When Hg4Zn4Se7Te (P3m1) is calculated with PET-OMat-S (machine-learned potential), the volume is 27.8 Å^3/atom.
When AgTeO3 (P21/m) is calculated with PBEsol, the lattice constant a is 5.422 Å, the unit-cell parameter b is 7.433 Å, the lattice parameter c is 6.869 Å, the ρ_calc is 6.931 g/cm³, the mean distance to the closest neighbouring atom is 1.998 Å and the cell angle beta (conventional cell) is 101.1 °.
When Cd6S2Se3Te (#8) is calculated with LDA, the E_form is -0.53 eV per atom.
We ran HSE12s on VPt4 intermetallic (#12) and found that its calculated electronic band gap is 0.00 eV.